{"formula": "the third transition state in the aqueous cleavage of the Si-O bond of Si(OH)2F-OH by water", "case": "3 further explicit waters, in pure water, associative path; at this point: H transfer", "xc": "ωB97M-V/SMD//B3LYP-D4", "Si-O Wiberg bond order (bond to the leaving group)": 0.49, "intrinsic atomic orbital charge on the central Si [e]": 1.92, "intrinsic atomic orbital charge on the leaving O [e]": -0.81}
{"formula": "w-AlN", "case": "complex of beryllium substituting for aluminum and a nitrogen monovacancy, charge +2, atom: N with 1 Be at 1.70 Å and 3 Al at 1.87 to 1.90 Å, 1.7 Å from the defect", "xc": "PBEsol ΔSCF on r²SCAN geometries", "remark": "such values missed their lab check", "core-level N 1s binding-energy shift (relative to the perfect crystal) [eV]": 0.64}
{"formula": "α-quartz SiO2", "case": "complex of gallium substituting for silicon and phosphorus substituting for silicon, most stable geometry for each charge state", "xc": "HSEsol", "remark": "the supercell may bias an open shell's anisotropy; not checked against measurements", "slope of the formation energy with tensile biaxial strain in the (001) plane (charge +1, Fermi level at the valence band top) [meV/%]": 1, "slope of the formation energy with tensile strain under uniaxial stress along [100] (charge +1, Fermi level at the valence band top, minimum over orientations) [meV/%]": -27, "slope of the formation energy with tensile strain under uniaxial stress along [100] (charge +1, Fermi level at the valence band top, maximum over orientations) [meV/%]": 30}
{"formula": "Zn2SnO4 (P4122), with 12.5% of Zn replaced by Ge (3.1 × 10^21 cm^-3)", "case": "neutral dopant in a periodic supercell, site coordinated by 4 O, undoped r2SCAN lattice parameters, site symmetry 2, without SOC", "xc": "HSE06 on r²SCAN geometries", "remark": "not checked against measurements; another form is close in energy, and other methods may prefer it", "calculated mean energy of the impurity band in the gap (above the valence band edge) [eV]": 2.44, "calculated bottom of the impurity band in the gap (above the valence band edge) [eV]": 1.40, "calculated top of the impurity band in the gap (above the valence band edge) [eV]": 2.77, "filling of the impurity band in the gap [%]": 100, "share on Ge of the impurity band in the gap [%]": 33, "share on Ge's neighbors of the impurity band in the gap [%]": 49}